Computed values

With r²SCAN on r²SCAN+rVV10 geometries, we obtain for intact adsorbed BuPO3H2 on silanol-terminated SiO<sub>2</sub> (α-cristobalite, (101) face) with 4.9 single ≡Si–OH sites per nm² (coverage 0.61 per nm²) a shift of the vacuum level by the adsorbate (relative to the adsorbate-free surface) of -0.32 eV.
Calculations on intact adsorbed RuCp2 on OH-terminated m-HfO<sub>2</sub>(-111) (terminal OH: 2.3 nm⁻², bridging OH: 2.3 nm⁻²) (coverage 0.76 per nm²) with r²SCAN on r²SCAN+rVV10 geometries yield a shift of the vacuum level by the adsorbate (relative to the adsorbate-free surface) of -0.40 eV.
With r²SCAN on r²SCAN+rVV10 geometries, we obtain for the adsorbed product of the step N-H* + SiMe3Cl → N-SiMe3* + HCl on (0001)-oriented β-Si<sub>3</sub>N<sub>4</sub> with surface concentrations of 6.0 × 10¹⁴ NH<sub>2</sub>/cm² and 6.0 × 10¹⁴ NH/cm² (coverage 0.67 per nm²) (remark: the product may have lower forms) a shift of the vacuum level by the adsorbate (relative to the adsorbate-free surface) of 0.18 eV.
Calculations on reacted GaMe3 (split into C2H6Ga (on Si) and CH3 (on Si)) on F-terminated Si(100)-(2×1) (one F per dimer atom) (coverage 0.85 per nm²) with r²SCAN on r²SCAN+rVV10 geometries (remark: other products may be lower) yield a shift of the vacuum level by the adsorbate (relative to the adsorbate-free surface) of -0.77 eV.
With r²SCAN on r²SCAN+rVV10 geometries, we obtain for the adsorbed product of the step O-H* + BCl3 → O-BCl2* + HCl on (OH + H)/Ge(100)-(2×1) (one pair per dimer, all OH on one side of the row) (coverage 0.78 per nm²) (remark: the product may have lower forms) a shift of the vacuum level by the adsorbate (relative to the adsorbate-free surface) of 0.35 eV.
Calculations on reacted Cl2 (split into Cl (on Zn) and Cl (on O and Zn)) on bare amorphous InGaZnO<sub>4</sub> substrate (coverage 0.86 per nm²) with r²SCAN on r²SCAN+rVV10 geometries (remark: one small patch, and a learned potential made the glass; other products may be lower) yield a shift of the vacuum level by the adsorbate (relative to the adsorbate-free surface) of 0.24 eV.
With r²SCAN on r²SCAN+rVV10 geometries, we obtain for intact adsorbed InMe3 on Al<sub>2</sub>O<sub>3</sub> (amorphous, 7.2 surface F per nm²) (coverage 0.90 per nm²) (remark: one small patch, and a learned potential made the glass; the surface is metastable, as it has a lower form; at best metastable, as a reacted form is lower; a bond of the surface opens) a shift of the vacuum level by the adsorbate (relative to the adsorbate-free surface) of -1.48 eV.
With r²SCAN on r²SCAN+rVV10 geometries, we obtain for reacted NF3 (split into NO (with O from the slab, with no bond to the surface) and 3 × F (on Zr)) on bare, unpassivated (-111) surface of the monoclinic polymorph of ZrO<sub>2</sub> (coverage 0.75 per nm²) (remark: other products may be lower) a shift of the vacuum level by the adsorbate (relative to the adsorbate-free surface) of -0.47 eV.